Computed values

## bare TiN(100), surface Ti atom (bonded to 5 N, and to O of the adsorbate; 0.1 Å below the adsorbate-free surface's top heavy atom; one of 2 alike) beside intact adsorbed CF3COOH, coverage 0.86 per nm²
RPBE ΔSCF on r2SCAN+rVV10 geometries results
remark: its lab check passed, but had no case like this; its calibration, in a metal, may not carry over; at best metastable, as a reacted form is lower
core-level Ti 2p3/2 binding energy (from the Fermi level, calibrated to one measured line): 454.80 eV

## clean C54 TiSi2(001) surface, surface Ti atom (bonded to 8 Si, and to N of the adsorbate; 0.1 Å above the adsorbate-free surface's top heavy atom) beside intact adsorbed SiMe2(NMe2)2, surface concentration Γ = 0.64 nm⁻²
r2SCAN ΔSCF on r2SCAN+rVV10 geometries results
remark: its lab check passed, but had no case like this; the thin slab distorts; the surface is metastable, as it has a lower form; its calibration, in a metal, may not carry over
core-level Ti 2p3/2 binding energy (from the Fermi level, calibrated to one measured line): 454.11 eV

## anatase TiO2(001) hydroxylated to 4.7 terminal OH groups/nm², Ti atom (in C4H12N2Ti; bonded to 2 N, and to 3 O of the surface) of the adsorbed product of the step O-H* + O-Ti(NMe2)3* → (O)2Ti(NMe2)2* + HNMe2 (earlier: Ti(NMe2)4 binds at O-H and loses NMe2 as HNMe2), surface concentration Γ = 0.78 nm⁻²
r2SCAN ΔSCF on r2SCAN+rVV10 geometries results
remark: its lab check passed, but had no case like this; the real surface's full reconstruction is left out; its calibration, in a metal, may not carry over; the product may have lower forms; less sure for a transition metal in a compound
core-level Ti 2p3/2 binding energy (from the vacuum level of the adsorbate-free surface, calibrated to one measured line): 462.34 eV